{"compound": "reaction Ru(C6H6)(chd)* → Ru(cyclo[CH2CHCHCHCHCH])(C6H6)* + H* on Ru(0001)", "system": "chd: 1,3-cyclohexadiene", "method": "rev-vdW-DF2", "remark": "this method puts whole depositions too far uphill", "energy change of the surface reaction, each species adsorbed on its own [eV]": -2.54}
{"compound": "the reaction BH2OC(CH3)(CHC(CH3)(O))* → BHOC(CH3)(CHC(CH3)(O))* + H* on Mo(111)", "method": "optB88-vdW//rev-vdW-DF2", "remark": "not checked against measurements", "energy change of the surface reaction, each species adsorbed on its own [eV]": -0.41}